First-principles data

formula	symmetry	method	result
TaWMoP3	No. 38	DFT-LDA	near-Fermi-level density of states (DOS, window half-width ≈ 0.2 eV) 0.438 states/eV per atom
bcc Pd	-	WC	near-Fermi-level density of states (DOS, window half-width ≈ 0.2 eV) 1.333 states/eV per atom; average electron speed at the Fermi level 4.622 10⁵ m/s